When a V_O–2H complex near the a-HfO₂/monolayer WS₂ interface (1.1 Å into the amorphous HfO2 from interface 1) is calculated with r2SCAN+rVV10 (remark: one site in one model; shallow levels aren't counted; the passivant doesn't stay bonded at the defect; the defect moves or rebonds away from this site), the q_stable at EF = EV(monolayer WS₂) is 4 e and the stable defect charge at EC − EF = 0 in 1L WS₂ is 2 e.

We ran RPBE//rev-vdW-DF2 on the reaction HCOOH* → HCOO* + H* on Ru(0001) precovered with 2.9 PF3 per nm² (1.02 nm² cell) (remark: any barrier to entering the layer is left out) and found that its transition-state energy referenced to the vapour-phase reactant is 0.26 eV.

We ran LDA on the polar Pca2₁ phase of Hf₀.₅Zr₀.₅O₂ with 6.25 cat.% Sc and H on 3.12% of anion sites (stress-free, one quasi-random Hf15Zr15Sc2O62H2 cell, uniform polarization reversal with the polar and spacer layers swapping roles) (remark: not checked against measurements) and found that its reaction energy of polarization switching, E_final − E_initial, without dopant rearrangement is 20.7 meV per formula unit and its Ps along c (ΔP/2) is 55.1 μC/cm².

When the reaction HfH2* + F* + SiH4(g) → HfH3* + SiH3F(g) at a top Hf atom (originally bonded to 6 F; already out on the surface, 6.3 Å from its lattice site) on F-covered monoclinic HfO₂(-111), 18.3 F atoms/nm² (in a rebuilt form of the surface, 1.31 nm² cell) is calculated with r2SCAN+rVV10 (remark: not checked against measurements; includes a rearrangement of the surface; the surface has many rebuilt forms, and lower ones may exist; the surface is metastable, as it has a lower form), the ligand uptake energy (negative = exothermic) is 0.64 eV.